BaCrS3 in P63/mmc, Yb_{Ba}, 16.7% Yb substitution by r2SCAN (remark: 4f moments left out) -> density of states within about 0.4 eV of the Fermi energy 0.513 states/eV per atom, spin polarization P close to the Fermi level 69.26 %, total spin magnetic moment of the cell 13.05 Bohr magnetons, maximum spin magnetic moment on a single atom 2.682 Bohr magnetons
zirconium ditelluride in C2/m, Sb_{Te}, 1 in every 24 substituted by HSE06+D3(BJ) -> density of states within about 0.4 eV of the Fermi energy 0.217 states/eV per atom
LaCu2GaGe in I4mm, Au_{Ga}, 1 in every 5 substituted by r2SCAN -> density of states within about 0.4 eV of the Fermi energy 0.396 states/eV per atom
Lu3Sc3Ru4Al2 in I4/mmm by r2SCAN+rVV10 -> density of states within about 0.4 eV of the Fermi energy 0.476 states/eV per atom
Ag2InSe2S in Cc, Sn_{In}, 1 in every 6 substituted by r2SCAN+D3(BJ) -> density of states within about 0.4 eV of the Fermi energy 0.478 states/eV per atom
La3Ir2PtSn3 in P31m, In substituting for Sn, 1 in 9 by PBEsol -> density of states within about 0.4 eV of the Fermi energy 0.517 states/eV per atom
Ag9Zn2Al in P4/mmm, neutral Zn-on-Ag antisite (site 2 of 4), 24-atom cell by vdW-DF3-opt2 -> density of states within about 0.4 eV of the Fermi energy 0.314 states/eV per atom
AlZrTe in P4/nmm by r2SCAN+rVV10 -> density of states within about 0.4 eV of the Fermi energy 0.646 states/eV per atom
InSnBi in F-43m, Tl_{In}, 1 in every 8 substituted by HSE06 -> density of states within about 0.4 eV of the Fermi energy 0.328 states/eV per atom
In5Te2Se2S in R3m, Cl_{S}, 1 in every 4 substituted by r2SCAN -> density of states within about 0.4 eV of the Fermi energy 0.341 states/eV per atom
Mg2YCu9 in R-3m, Au substituting for Cu (site 1 of 3), 11.1% Au by PBEsol -> density of states within about 0.4 eV of the Fermi energy 0.439 states/eV per atom
YHfCu10 in Pmmm, V_{Cu}^{0} (site 1 of 5), 24-atom simulation cell by LDA -> density of states within about 0.4 eV of the Fermi energy 0.575 states/eV per atom
LaIr3Zn2 in P6/mmm, Zn_{i}^{0}, 36-atom simulation cell by HISS -> density of states within about 0.4 eV of the Fermi energy 0.409 states/eV per atom
pašavaite (Pd3Pb2Te2), Mo_{Pd} (9-fold site), 1 in every 12 substituted by r2SCAN -> density of states within about 0.4 eV of the Fermi energy 0.415 states/eV per atom
tin carbide in R-3m by BLYP -> density of states within about 0.4 eV of the Fermi energy 0.103 states/eV per atom
LaAu2Ge2 in P4/nmm, La_{Au}^{0} (5-fold site), 30-atom simulation cell by HSE06 -> density of states within about 0.4 eV of the Fermi energy 0.295 states/eV per atom
ZrNbN2 in P63mc, Hf_{Zr}, 25% Hf substitution by HSE06 -> density of states within about 0.4 eV of the Fermi energy 0.309 states/eV per atom
RhPdCuIn in F-43m, Ru_{Rh}, 1 in every 8 substituted by N12 -> density of states within about 0.4 eV of the Fermi energy 0.458 states/eV per atom
Mg4Pt5Al in P4/mmm, Mg_{Al}^{0}, 40-atom simulation cell by r2SCAN+D3(BJ) -> density of states within about 0.4 eV of the Fermi energy 0.223 states/eV per atom
Mo2CuAl9 in P312, V_{Al}^{0} (site 3 of 4), 36-atom simulation cell by PBEsol -> density of states within about 0.4 eV of the Fermi energy 0.519 states/eV per atom
NaBaTa2O6 in Cmmm, V_{Ta}^{0}, 30-atom simulation cell by vdW-DF3-opt1 -> density of states within about 0.4 eV of the Fermi energy 0.602 states/eV per atom
Ti3Mo2Co in P4/mmm by r2SCAN -> density of states within about 0.4 eV of the Fermi energy 1.030 states/eV per atom, spin polarization P close to the Fermi level 3.25 %, maximum spin magnetic moment on a single atom 1.244 Bohr magnetons
BaHf4S8 in R-3m, O substituting for S (site 2 of 2), 1 in 16 by HISS -> density of states within about 0.4 eV of the Fermi energy 0.276 states/eV per atom
TiTaNbRh in P4mm, Au_{Rh}, 25% Au substitution by optB86b-vdW -> density of states within about 0.4 eV of the Fermi energy 0.863 states/eV per atom
NiCu5In2 in P4/mmm, neutral O interstitial, 32-atom cell by HSE06 -> density of states within about 0.4 eV of the Fermi energy 0.260 states/eV per atom
La5IrGa2 in Pbam, V_{La}^{0} (next to 1 Ir), 32-atom simulation cell by r2SCAN+D3(BJ) -> density of states within about 0.4 eV of the Fermi energy 0.926 states/eV per atom
TiTaRu6 in P4/mmm, Ni_{Ru} (next to 8 Ru and 4 Ti), 1 in every 24 substituted by r2SCAN -> density of states within about 0.4 eV of the Fermi energy 1.077 states/eV per atom
Zr5NiSb3 in P63/mcm, Co substituting for Ni, 16.7% Co by HSEsol -> density of states within about 0.4 eV of the Fermi energy 0.481 states/eV per atom
Hf3TiSe6Te2 in P2/m by MS1 -> density of states within about 0.4 eV of the Fermi energy 0.243 states/eV per atom
YAgIn5 in P4/mmm by PBEsol -> density of states within about 0.4 eV of the Fermi energy 0.421 states/eV per atom
Sc5PtPd2 in Fmmm, V_{Pd}^{0}, 32-atom simulation cell by PBEsol (remark: doubtful: it relaxed to a cell whose proportions differ from the given one's by over 8%) -> density of states within about 0.4 eV of the Fermi energy 1.194 states/eV per atom
Cu3NiAl6 in Amm2 by HSE06 -> density of states within about 0.4 eV of the Fermi energy 0.320 states/eV per atom